Computed values

[r²SCAN] near-interfacial interstitial H in a stack of nitrided SiO2 on the polar faces of 4H-SiC, 4.9 Å into the 4H-SiC from interface 1, the Si face, (0001), of 4H-SiC against nitrided SiO2, bonded to 1 C + 1 Si at charge +1, bonded to 2 Si at charge -1 (remark: one site in one model; its depth differs with its charge; the same calculation in HSE06 missed its lab check): effective correlation energy U (charge 0) = -1.35 eV
[HISS] amorphous indium gallium oxide (In:Ga = 2:1 in atomic ratio) with interstitial oxygen, at a site where it rests at charge 0 as a peroxide ion, with O bonded to Ga at 2.02 Å, Ga at 2.02 Å, In at 2.30 Å, and O bonded to In at 2.20 Å, In at 2.21 Å (remark: a learned potential made the glass; not checked against measurements, and a related check on crystals missed; a single hole may be bound too weakly; one site in one model): effective correlation energy U = -1.11 eV
[HISS] interstitial O in amorphous In-Ga-Zn oxide (In:Ga:Zn = 3:1:1), at a site where it rests at charge 0 as a peroxide ion, with O bonded to Ga at 1.97 Å, In at 2.19 Å, and O bonded to Zn at 2.01 Å, In at 2.20 Å (remark: a learned potential made the glass; not checked against measurements, and a related check on crystals missed; a single hole may be bound too weakly; one site in one model; a lower form of another sort isn't counted): effective correlation energy U = -1.51 eV
[r²SCAN] V_O defect in the interface region of a-Al2O3 on a-InGaZnO4, 6.6 Å into the amorphous InGaZnO4 from interface 2, at a site bonded to 2 Ga + 1 In + 1 Zn (remark: one site in one model; includes a wider rearrangement of the stack; not converged with the cell's size; a lower structure may be missing; the same calculation in HSE06 missed its lab check): effective correlation energy U (charge +1) = -0.57 eV
[DD-PBE0] oxygen interstitial in a-InGaZnO4, at a site where it rests at charge 0 as a peroxide ion, with O bonded to Ga at 1.91 Å, In at 2.13 Å, and O bonded to In at 2.19 Å, In at 2.33 Å (remark: a learned potential made the glass; not checked against measurements, and a related check on crystals missed; a single hole may be bound too weakly; one site in one model; includes a lasting rearrangement of the glass): effective correlation energy U = -0.66 eV
[HSE06] an O vacancy near the interface of monoclinic HfO2(001) on amorphous SiO2, 6.2 Å into the amorphous SiO2 from interface 1, at a site bonded to 2 Si (remark: one site in one model; includes a wider rearrangement of the stack; not converged with the cell's size; this method missed its lab check): effective correlation energy U (charge +1) = -5.17 eV
[HISS] interstitial H atom near the interface of a SiO2 layer on Si(110), 5.2 Å into the amorphous SiO2 from interface 2, bonded to 1 O at charge +1, bonded to 1 Si at charge -1 (remark: one site in one model; a lower state of another sort isn't counted; its depth differs with its charge; the same calculation in HSE06 missed its lab check): effective correlation energy U (charge 0) = -1.14 eV
[HSE06 (relaxed in HSE06)] amorphous indium zinc oxide (In:Zn = 1:1 in atomic ratio) with interstitial oxygen, at a site where it rests at charge 0 as a peroxide ion, with O bonded to Zn at 2.08 Å, In at 2.18 Å, and O bonded to Zn at 1.96 Å, In at 2.19 Å, Zn at 2.36 Å (remark: a learned potential made the glass; not checked against measurements, and a related check on crystals missed; one site in one model): effective correlation energy U = -0.76 eV
[HSE06] interstitial O2 molecule in amorphous In-Ga-Zn oxide (In:Ga:Zn = 1:2:1), at a site beside a void where it rests at charge 0 as a triplet O2 molecule, with O bonded to no metal, and O bonded to Zn at 2.46 Å (remark: a learned potential made the glass; not checked against measurements, and a related check on crystals missed; one site in one model): effective correlation energy U = -0.06 eV
[HSE06] N occupying the oxygen site in amorphous 2:2:1 In-Ga-Zn oxide, mean over 4 sites with 1 In + 2 Ga around the replaced O (remark: a learned potential made the glass; not checked against measurements, and a related check on crystals missed; a single hole may be bound too weakly): effective correlation energy U = 0.41 eV
[HISS] nitrogen incorporated in place of oxygen in an amorphous In-Zn-O network (In-to-Zn ratio of 5 to 1), at an O site originally bonded to In at 2.04 Å, In at 2.07 Å, In at 2.11 Å (remark: a learned potential made the glass; not checked against measurements, and a related check on crystals missed; a single hole may be bound too weakly; one site in one model): effective correlation energy U = 0.42 eV
[HISS] H interstitial defect near the Al2O3–GaN(0001) interface, 2.0 Å into the amorphous Al2O3 from interface 2, the N face, (000-1), of GaN against Al2O3, bonded to 1 O at charge +1, bonded to 2 Al at charge -1 (remark: one site in one model; its depth differs with its charge; the same calculation in HSE06 missed its lab check): effective correlation energy U (charge 0) = -3.21 eV